Computed values

KPbIrH6 in P3m1, tin at the iridium position, x_Sn = 12.5% | DFT (r2SCAN) (remark: doubtful) | total spin moment per cell: 0.500 μB | largest local spin magnetic moment μ_spin: 0.064 μB
tetragonal PbTiO3 in P4mm, V substituting for Ti, 1 in 8 | r2SCAN+rVV10 | total spin moment per cell: 1 μB | largest local spin magnetic moment μ_spin: 0.745 μB
rock-salt GaN in Fm-3m, Ca substituting for Ga, 1 in 16 | DFT (r2SCAN) (remark: doubtful) | total spin moment per cell: 0.437 μB | largest local spin magnetic moment μ_spin: 0.034 μB
BaSiSe3 in C2/m, arsenic at the selenium position (3-fold site), x_As = 8.33% | PBEsol+SOC | total spin moment per cell: 0.996 μB | largest local spin magnetic moment μ_spin: 0.277 μB | max. abs. orbital moment on a single atom: 0.010 μB
paramontroseite VO2, magnesium at the vanadium position, 1 of 8 replaced | HISS | total spin moment per cell: 5 μB | largest local spin magnetic moment μ_spin: 0.870 μB
ordered Sc0.4In0.6N in R3m, neutral scandium vacancy (site 2 of 2), supercell size: 30 atoms | r2SCAN+D3(BJ)-ATM | total spin moment per cell: 3 μB | largest local spin magnetic moment μ_spin: 0.729 μB
GeBi2Te4 in R-3m, Re substituting for Bi, 1 in 8 | rVV10 (remark: doubtful) | total spin moment per cell: 0.368 μB | largest local spin magnetic moment μ_spin: 0.232 μB
WMo2Se2Te4 in P-6m2, P substituting for Te (site 2 of 2), 1 in 16 | rVV10 (remark: doubtful) | total spin moment per cell: 0.106 μB | largest local spin magnetic moment μ_spin: 0.014 μB